First-principles data

crystal & symmetry & case & theory & remark & surface energy [J/m2] \\
\hline
(010)-oriented SrCa5O6 surface & C2/m, monoclinic & t_film = 15.4 Å & rigid-ion Morse (force field) & - & 1.49 \\
(11-20)-oriented Y4ZnC2Bi surface & P-6m2, hexagonal & t_film = 5.4 Å & HSE06 & doubtful: it includes the strain energy of another functional's geometry & 1.19 \\
(110)-oriented Ba4P2O surface & Cmce, orthorhombic & t_film = 16.2 Å & vdW-DF-C09 & doubtful: it includes the strain energy of another functional's geometry & 0.85 \\
(001)-oriented TiTaO4 surface & P2/c, monoclinic & t_film = 7.5 Å & HSE06 & doubtful: it includes the strain energy of another functional's geometry & 1.50 \\
(110)-oriented CdZnS2 surface & Pmn21, orthorhombic & t_film = 3.4 Å & rev-vdW-DF2 & doubtful: it includes the strain energy of another functional's geometry & 0.41 \\
CdHg2Zn2S5 & R3m & (11-20) surface, 8.0 Å film & PBEsol+D3(BJ) & doubtful: it includes the strain energy of another functional's geometry & 0.59 \\
(100)-oriented Ni2ZrGe2 surface & P4/nmm, tetragonal & t_film = 3.8 Å & r²SCAN & - & 1.46 \\
(110)-oriented Ti3Se4 surface & C2/m, monoclinic & t_film = 10.0 Å & r²SCAN & - & 0.73 \\
(110)-oriented In6P2As3Sb surface & P2/m, monoclinic & t_film = 10.3 Å & rMS-RPBEl & doubtful: it includes the strain energy of another functional's geometry & 0.38 \\
(101)-oriented V8W surface & I4/mmm, tetragonal & t_film = 5.7 Å & r²SCAN & - & 2.95 \\
(0001)-oriented D019 TiCo3 surface & P63/mmc, hexagonal & t_film = 8.2 Å & MEAM (force field) & - & 2.41 \\
(11-20)-oriented SrLa2P surface & R3m, rhombohedral & t_film = 8.1 Å & PBEsol & - & 0.77 \\